DFT results

Calculations on Pb_In (next to 2 P and 2 Sb) in orthorhombic ordered InP0.75Sb0.25 (Pmm2, #25) (site fraction 1/16) with optB88-vdW yield a theoretical energy gap between occupied and unoccupied states of 0.000 eV. With GGA-PBEsol, we obtain for cubic MnRuIrGe (F-43m, #216) a unit-cell edge length a of 5.982 Å. With GGA-PBEsol, we obtain for N_O (next to 2 Mn and 1 W) in orthorhombic Mn2HfWO8 (Cmmm, #65) (site fraction 1/16) (remark: not the ground state) a unit-cell edge length a of 6.508 Å, a b of 6.606 Å, a unit-cell parameter c of 6.013 Å, an average distance from the impurity site to the 3 nearest atoms of 1.899 Å and a lattice volume change on a per-atom basis of -4.351 %. Calculations on the (10-10) trigonal Zr6CN2 surface (P-31m, #162) (14.7-Å-thick slab) with LDA (remark: doubtful: it includes the strain energy of another functional's geometry) yield a surface formation energy of 2.2 J/m^2.